DFT results

- 4H-silicon carbide, chlorine–arsenic defect pair (Cl_C–As_Si), 4H polytype, charge -1, spin 1/2, on the hexagonal site of C and the hexagonal site of Si, about C1 symmetry, nucleus: Si with 4 C at 1.88 to 1.89 Å, 2.66 Å from the atom with the most spin: DD-PBE0 on HSE06 geometries spin-up minus spin-down electron count in the atom's Voronoi cell 0.060 electrons
- theta-Al2O3 (C2/m), F on O's site next to N on O's site, charge -1, spin 1/2, on the O site with 3 Al at a mean 1.83 Å and the O site with 4 Al at a mean 1.93 Å, about C1 symmetry: DD-PBE0 on HSE06 geometries (remark: this charge is never the stable one) total aluminum spin population 0.56 electrons, total fluorine spin population 0.08 electrons, total nitrogen spin population 0.00 electrons, total oxygen spin population 0.35 electrons
- amorphous In-Zn mixed oxide with a molar In-to-Zn ratio of 1:5, O atom (bonded to 2 In and 1 Zn at 1.90 to 2.13 Å), quenched sample no. 5, free of defects: DFT-r2SCAN (remark: such values missed their lab check; a learned potential made the glass) C_Q(¹⁷O) 2.77 MHz, quadrupolar asymmetry 0.28
- cuprite (dicopper oxide), copper-site iridium: DFT-HSE06 d_NN(Ir–O) at q = +1 1.99 Å, displacement of Ir from the lattice site in charge state +1 0.00 Å, d_NN(Ir–O) at q = 0 1.99 Å, displacement of Ir from the lattice site in charge state 0 0.00 Å, d_NN(Ir–O) at q = -1 2.00 Å, displacement of Ir from the lattice site in charge state -1 0.00 Å
- reaction WOCl4(g) + 3 SiH3N(CH3)2(g) → WSi2(s) + SiCl4(g) + 2 CH3NCH2(g) + HCN(g) + CO(g) + 8 H2(g): RPBE//rev-vdW-DF2 (remark: this method missed its lab check, putting depositions too far uphill) reaction energy (electronic) 3.71 eV, free energy change of the reaction at 200 °C, 1 bar of each gas -2.67 eV, free energy change of the reaction at 300 °C, 1 bar of each gas -3.76 eV, free energy change of the reaction at 400 °C, 1 bar of each gas -4.86 eV
- alpha-quartz silicon dioxide (P3221, no. 154), tin–magnesium defect pair (Sn_Si–Mg_Si), charge -1, spin 1/2, about C1 symmetry, nucleus: Si with 4 O at 1.60 to 1.63 Å, 3.37 Å from the atom with the most spin: DFT-HSE06 (remark: HSE06, which gave the structure, may spread the hole too far) spin-up minus spin-down electron count in the atom's Voronoi cell 0.003 electrons, integrated s spin density inside the atomic PAW sphere -0.001 electrons, p-orbital spin population in the atom's PAW sphere -0.001 electrons, integrated d spin density inside the atomic PAW sphere 0.005 electrons
- AuAl2 (Fm-3m), Cu migration by the vacancy mechanism, on Al's site, paired with a vacancy of Al, rich limits set by the pure elements or spontaneous vacancies, ignoring other compounds: DFT-r2SCAN (remark: this method missed its lab check; an upper bound; diffusion in real samples may be far faster) Au-rich activation energy for diffusion via equilibrium vacancies 2.17 eV, Al-rich activation energy for diffusion via equilibrium vacancies 2.89 eV
- a-InGaZnO (In:Ga:Zn = 5:1:3), O atom (bonded to 4 In; 3.99 Å from the defect) at interstitial H (charge -1; as a hydroxyl; nearest metals Zn at 2.6 Å, Zn at 2.6 Å, In at 2.6 Å, In at 2.6 Å and Ga at 2.7 Å): DFT-r2SCAN (remark: not checked against measurements; a learned potential made the glass; metals trap two of the electrons, and in HSE06 such forms are almost never as stable as charge +1; includes a lasting rearrangement of the glass; without the cell's charged background, about 0.2 eV higher per unit of positive charge; with the core hole its sign may differ) O 1s binding energy shift in the initial-state approximation, relative to the O mean in the pristine film 0.25 eV, initial-state O 1s core-level binding energy shift relative to the same atom in the defect-free structure -0.01 eV
- AlF3 (aluminum trifluoride), Al primary knock-on atom (PKA), α-AlF3, CN = 6 (F), 176 atoms, 0 K, knock-on ~3° from [11-20], 38° from the closest bond, miss distance 0.2 Å to the Al atom 4.8 Å in front: r2SCAN molecular dynamics peak kinetic energy of the most energetic secondary recoil for a primary recoil of 11.9 eV 2.3 eV, peak kinetic energy of the most energetic secondary recoil for a primary recoil of 14.3 eV 2.7 eV, peak kinetic energy of the most energetic secondary recoil for a primary recoil of 17.2 eV 3.1 eV, peak kinetic energy of the most energetic secondary recoil for a primary recoil of 20.6 eV 3.6 eV, peak kinetic energy of the most energetic secondary recoil for a primary recoil of 24.8 eV 4.0 eV, peak kinetic energy of the most energetic secondary recoil for a primary recoil of 29.7 eV 5.5 eV
- near-interface O vacancy complexed with 2 H atoms at o-Hf0.5Zr0.5O2(100)/a-Al2O3, z = 0.7 Å into amorphous Al2O3, with z = 0 at interface 1: HISS (remark: one site in one model; shallow levels aren't counted; the passivant doesn't stay bonded at the defect) stable charge state with the Fermi level at the VBM of orthorhombic Hf0.5Zr0.5O2 4 e, stable charge state with the Fermi level at the CBM of orthorhombic Hf0.5Zr0.5O2 0.00 e
- monoclinic zirconium oxide, zirconium-site technetium, charge -1, spin 1, about C1 symmetry, nucleus: Zr with 7 O at 2.05 to 2.27 Å, 3.18 Å from the atom with the most spin: DFT-HSE06 spin-up minus spin-down electron count in the atom's Voronoi cell 0.002 electrons, integrated s spin density inside the atomic PAW sphere 0.002 electrons
- c-boron nitride, sulfur–oxygen defect pair (S_N–O_N), q = 0: DFT-r2SCAN (remark: such values missed their lab check) initial-state E_B(defective) − E_B(pristine) for N 1s, averaged over 2 atoms 2.2 Å from the defect center 0.34 eV, initial-state E_B(defective) − E_B(pristine) for N 1s, averaged over 2 atoms 2.7 Å from the defect center 0.28 eV, initial-state E_B(defective) − E_B(pristine) for N 1s, averaged over 2 atoms 3.2 Å from the defect center -0.25 eV, N 1s binding energy shift relative to defect-free bulk in the initial-state approximation (single atom 3.7 Å from the defect centre) -2.25 eV